DFT results

When ZrSi5Ge5C (Cm, #8) is calculated with PET-OMAD-S (machine-learned potential), the enthalpy of formation is 0.05 eV atom⁻¹.

When TaKO3 (Pm-3m, #221) (+1.6% biaxial strain parallel to (001)) is calculated with PBEsol, the density is 6.823 g/cm3, the mean NN distance is 2.172 Å, the shortest O nearest-neighbour distance is 1.985 Å, the distance from oxygen to the furthest atom in its first coordination sphere is 2.027 Å and the strain perpendicular to the (001) plane is -0.526 %. In experiments on unstrained TaKO3 (cubic perovskite, Pm-3m), the density is 7.012 g/cm³.

When ZnTe (R3m, #160) is calculated with PBEsol, the density is 5.743 g/cm3, the mean NN distance is 2.625 Å, the cell length a is 4.285 Å, the unit cell dimension c is 52.64 Å and the Te-site bond length averaged over the 4 nearest neighbours is 2.627 Å. When ZnTe (zincblende, F-43m) is measured, the density is 5.7 g/cm³.

When NiFe2 (Cmme, #67) is calculated with r2SCAN, the calculated bandgap is 0.00 eV.

We ran GFN1-xTB (tight binding) on 4H-SiC (P63mc, #186) (-2.4% biaxial strain parallel to (0001)) and found that its electron effective mass is 0.52 m_0. Experimentally, unstrained SiC (4H, P63mc) has an electron mass of 0.4 m_e (per valley with 3 valleys, used for Richardson constant on (0001)).

When HgPbS2 (R-3m, #166) (P = 4 GPa) is calculated with LDA, the volume is 21.1 Å^3/atom.

When La4BiSb3 (Pm-3m) (-2.25% uniaxial strain along [001]) is calculated with r2SCAN+SOC, the volume is 35.0 Å^3/atom.

We ran PBEsol on MnNaCs2F6 (Fm-3m, #225) and found that its volume is 16.3 Å^3/atom.

We ran LDA on Be2Si (Fm-3m) (+1% biaxial strain in the (001) plane) and found that its DOS near EF (about ±0.2 eV) is 0.127 states/eV per atom, its strain energy Es is 0.756 meV atom⁻¹ and its direction-averaged in-plane stress σip (positive for tension) is 0.964 GPa.

When PdIn (Pm-3m) (+1% biaxial strain in the (001) plane) is calculated with PET-MAD-S 1.6 (machine-learned potential), the volume is 17.6 Å^3/atom.

We ran rVV10 on SnO (Pnma, #62) and found that its density is 5.648 g/cm3, its mean NN distance is 2.163 Å, its cell length a is 11.82 Å, its cell parameter along the b axis is 3.427 Å, its unit cell dimension c is 3.909 Å and its O-site bond length averaged over the 3 nearest neighbours is 2.184 Å. When SnO (black tetragonal, P4/nmm) is measured, the density is 6.32 g/cm³.

We ran PBE on YScIn2N4 (P1) and found that its enthalpy of formation is -0.72 eV atom⁻¹.